Calculated properties

Ni₂SeO₃F₂ (space group No. 62) was studied in r²SCAN+U, where its formation energy equals -1.58 eV per atom. Within r²SCAN, ScAuAs₂O₇ (space group No. 5) is found to have a formation energy of -1.65 eV per atom. Within r²SCAN+rVV10, YGa3Br6 (space group P21/c) is found to have a formation energy of -1.14 eV per atom. InRhBa (space group No. 12) was studied in r²SCAN, where its formation energy equals -0.51 eV per atom.